First-principles data

At the r2SCAN+rVV10 level, Al substituting for Se in AgSe2NbO7 (space group Cmcm) (1 in 8) shows a total magnetic moment per cell of 1 μ_B and a maximum atom-resolved spin moment of 0.332 μ_B.

At the r2SCAN level, a hafnium atom occupying a gadolinium lattice site (Hf<sub>Gd</sub>) in A-gadolinium sesquioxide (substitution level 1/12) (remark: doubtful) shows a total magnetic moment per cell of 76.23 μ_B and a maximum atom-resolved spin moment of 6.723 μ_B.

According to HSE06, a gadolinium atom occupying a strontium lattice site (Gd<sub>Sr</sub>) in orthorhombic CuO<sub>2</sub>Sr (substitution level 1/8) has a total magnetic moment per cell of 12 μ_B and a maximum atom-resolved spin moment of 6.936 μ_B.

At the LDA level, a neutral missing magnesium atom (V<sub>Mg</sub>) (site 1 of 2) in monoclinic Mg<sub>2</sub>O<sub>6</sub>Sn<sub>3</sub>Zn (space group #6) (supercell size: 24 atoms) shows a total magnetic moment per cell of 0.003 μ_B and a maximum atom-resolved spin moment of 0.000 μ_B.

At the mBEEF level, a palladium atom occupying a copper lattice site (Pd<sub>Cu</sub>) (site 1 of 2) in orthorhombic copper(I) tetrathiophosphate (space group #31) (substitution level 1/12) shows a total magnetic moment per cell of 1 μ_B and a maximum atom-resolved spin moment of 0.470 μ_B.

At the PBEsol+D3 level, a neutral missing bismuth atom (V<sub>Bi</sub>) (11-fold site) in monoclinic Ba<sub>4</sub>Bi<sub>2</sub>O (space group #11) (supercell size: 28 atoms) (remark: doubtful) shows a total magnetic moment per cell of 0.000 μ_B and a maximum atom-resolved spin moment of 0.000 μ_B.

At the r2SCAN+D4 level, a neutral missing mercury atom (V<sub>Hg</sub>) (site 1 of 2) in monoclinic HgTe<sub>3</sub>Zn<sub>2</sub> (space group #8) (supercell size: 36 atoms) (remark: doubtful) shows a total magnetic moment per cell of 0.140 μ_B and a maximum atom-resolved spin moment of 0.032 μ_B.

At the PBEsol level, a cobalt atom occupying an iron lattice site (Co<sub>Fe</sub>) in cubic perovskite strontium ferrate(IV) (space group #221) (substitution level 1/8) (remark: doubtful) shows a total magnetic moment per cell of 26.2 μ_B.

According to PBEsol+D3(BJ), an antimony atom occupying a sulfur lattice site (Sb<sub>S</sub>) in tetragonal Cd<sub>2</sub>HgSTe<sub>2</sub> (space group #119) (substitution level 1/5) has a total magnetic moment per cell of 0.903 μ_B and a maximum atom-resolved spin moment of 0.162 μ_B.

At the PBEsol level, a cesium atom occupying a barium lattice site (Cs<sub>Ba</sub>) in tetragonal barium chromate(VI) (space group #141) (substitution level 1/6) (remark: doubtful) shows a total magnetic moment per cell of 0.999 μ_B and a maximum atom-resolved spin moment of 0.080 μ_B.

According to PBEsol, a neutral tellurium-on-lead antisite (Te<sub>Pb</sub>) (site 1 of 5) in orthorhombic CdPb<sub>5</sub>Se<sub>3</sub>Te<sub>3</sub> (space group #25) (supercell size: 24 atoms) (remark: doubtful) has a total magnetic moment per cell of 0.296 μ_B and a maximum atom-resolved spin moment of 0.094 μ_B.

At the r2SCAN level, the neutral hydrogen interstitial (H<sub>i</sub>) in monoclinic O<sub>4</sub>VZr (space group #13) (supercell size: 24 atoms) shows a total magnetic moment per cell of 5 μ_B and a maximum atom-resolved spin moment of 1.432 μ_B.

At the LDA level, a neutral missing tellurium atom (V<sub>Te</sub>) (site 7 of 7) in trigonal GeSb<sub>3</sub>ScTe<sub>7</sub> (space group #156) (supercell size: 36 atoms) shows a total magnetic moment per cell of 0.003 μ_B and a maximum atom-resolved spin moment of 0.000 μ_B.

At the r2SCAN level, a titanium atom occupying a scandium lattice site (Ti<sub>Sc</sub>) in monoclinic O<sub>7</sub>Sc<sub>2</sub>V<sub>2</sub> (space group #12) (substitution level 1/6) shows a total magnetic moment per cell of 7 μ_B and a maximum atom-resolved spin moment of 0.987 μ_B.

According to r2SCAN, a neutral Ta-on-Al antisite (site 1 of 2) in Al2TaNbO8 (space group C2) (24-atom cell) (remark: doubtful: the moment doesn't fit the electron count, so bands are partly filled on this k-mesh) has a total magnetic moment per cell of 0.927 μ_B and a maximum atom-resolved spin moment of 0.698 μ_B.

At the mBJ level, a chlorine atom occupying an oxygen lattice site (Cl<sub>O</sub>) (next to 2 Hf and 1 Ti) in tetragonal ordered Hf<sub>0.5</sub>Ti<sub>0.5</sub>O<sub>2</sub> (space group #113) (substitution level 1/16) shows a total magnetic moment per cell of 1 μ_B and a maximum atom-resolved spin moment of 0.741 μ_B.

According to AM05+U, a ruthenium atom occupying an iron lattice site (Ru<sub>Fe</sub>) in tetragonal AlFeLa<sub>2</sub>O<sub>6</sub> (space group #87) (substitution level 1/4) (remark: not the ground state) has a total magnetic moment per cell of 16 μ_B and a maximum atom-resolved spin moment of 4.237 μ_B.

According to LDA+SOC, an antimony atom occupying a sulfur lattice site (Sb<sub>S</sub>) in orthorhombic FGaS (space group #58) (substitution level 1/8) has a total magnetic moment per cell of 0.994 μ_B, a maximum atom-resolved spin moment of 0.290 μ_B and a maximum absolute local orbital moment of 0.020 μ_B.

At the r2SCAN level, a boron atom occupying a silicon lattice site (B<sub>Si</sub>) in gamma-YPS (substitution level 1/8) shows a total magnetic moment per cell of 1 μ_B and a maximum atom-resolved spin moment of 0.464 μ_B.

According to LDA, a neutral missing selenium atom (V<sub>Se</sub>) (site 2 of 2) in rhombohedral ordered BaS<sub>0.25</sub>Se<sub>0.75</sub> (space group #166) (supercell size: 32 atoms) has a total magnetic moment per cell of 0.000 μ_B and a maximum atom-resolved spin moment of 0.000 μ_B.

According to r2SCAN+D3(BJ), a nitrogen atom occupying an oxygen lattice site (N<sub>O</sub>) (site 1 of 2) in tetragonal F<sub>4</sub>KNaO<sub>2</sub>W (space group #129) (with 25% nitrogen) has a total magnetic moment per cell of 1 μ_B and a maximum atom-resolved spin moment of 0.523 μ_B.

At the r2SCAN+SOC level, a strontium atom occupying a rubidium lattice site (Sr<sub>Rb</sub>) (12-fold site) in cubic CrH<sub>6</sub>Rb<sub>3</sub> (space group #225) (substitution level 1/12) (remark: doubtful: the moment doesn't fit the electron count, so bands are partly filled on this k-mesh) shows a total magnetic moment per cell of 11.74 μ_B, a maximum atom-resolved spin moment of 2.990 μ_B and a maximum absolute local orbital moment of 0.016 μ_B.

According to LDA, a neutral missing chromium atom (V<sub>Cr</sub>) in cubic CaCrH<sub>6</sub>Na (space group #216) (supercell size: 36 atoms) has a total magnetic moment per cell of 8 μ_B and a maximum atom-resolved spin moment of 2.522 μ_B.

According to r2SCAN+D3(BJ), a bismuth atom occupying a germanium lattice site (Bi<sub>Ge</sub>) in alpha-quartz germanium(IV) oxide (space group #152) (substitution level 1/9) has a total magnetic moment per cell of 1 μ_B and a maximum atom-resolved spin moment of 0.263 μ_B.